First-principles data

Calculations on an isolated sheet of Mo2Te3S in Cm, No. 8 (layer count 2) with DFT (LDA) (remark: doubtful) yield an ionization potential (IP) of 4.61 eV.

With HSE06@PBE, we obtain for a (010)-oriented surface of AlB3N2P2 in Cm, No. 8 (6.1 Å thick) an ionization potential (IP) of 5.32 eV.

With DFT-PBE, we obtain for a (0001) thin film of calcium magnesium antimonide CaMg2Sb2 (thickness ≈ 8 Å, Zn substituted for the outermost Mg) an ionization potential (IP) of 5.10 eV.

With DFT-HSE06, we obtain for a (11-20)-oriented surface of gallium aluminum antimonide GaAl2Sb3 in P3m1, No. 156 (4.3 Å thick) an ionization potential (IP) of 5.49 eV.